Hf diffusion in bulk Ir by r2SCAN (remark: this method missed its lab check) → energy of the substitutional Hf above the most stable state of Hf there 0.00 eV, energy of the pair of substitutional Hf and a vacancy on Ir sites above the most stable state of Hf there 1.50 eV
Hf diffusion in bulk hcp Ru by r2SCAN (remark: this method missed its lab check) → energy of the substitutional Hf above the most stable state of Hf there 0.00 eV, energy of the pair of substitutional Hf and a vacancy on Ru sites above the most stable state of Hf there 2.51 eV